Calculated properties

Compound, Symmetry, Case, Theory, Electron affinity [eV]
sulvanite Cu3VS4, P-43m, "(110) surface, ending in half a plane of Cu over S, from the bulk band edges", DFT-HSE06, 3.2
strontium calcium platinum oxide Sr7CaPt2O12, No. 155, "(10-11) surface, outermost layer O, subsurface 2 Sr, from the bulk band edges", DFT-HSE06, -0.3
Al2 Ge1 N4 Zn1, No. 121, "(110) surface, outermost layer N, subsurface 2 Al, from the bulk band edges", DFT-r2SCAN, 2.9
α-Bi2O3, No. 14, "(010) surface, outermost layer O, subsurface Bi, from the bulk band edges", DFT-HSE06, 2.3
O6 Sb1 Sc1 Ti1, No. 163, "(11-20) surface, outermost layer 2 O, subsurface O, from the bulk band edges", DFT-r2SCAN, 4.6
sodium manganese oxide Na14Mn2O9, No. 147, "(2-1-11) surface, outermost layer Na, subsurface Na and Na3Mn, from the bulk band edges", DFT-HSE06, 0.7
ScVO3, Pnma, "(001) surface, ending in 2 O over O, from the bulk band edges", r2SCAN+U, 3.4
Gd2Zn(SO4)2(TeO3)2, P-1, "(011) surface, ending in O over half a plane of S2O2, O, O and Gd, from the bulk band edges", DFT-HSE06, 4.7